Computed values

1. [Zr(OH)5(H2O)]- in aqueous media, singlet state, octahedral geometry: B3LYP-D4/C-PCM with 12 explicit outer waters mean bond length from Zr to hydroxide 2.089 Å, mean bond length from Zr to water 2.346 Å, mean number of hydrogen bonds donated to the outer waters 6.5, mean number of hydrogen bonds accepted from the outer waters 8